{"compound": "RbMgRhCl6", "space_group": "#149", "system": "(11-20) surface plane, 12.5 Å slab", "method": "DFT (r2SCAN)", "EA [eV]": 5.66}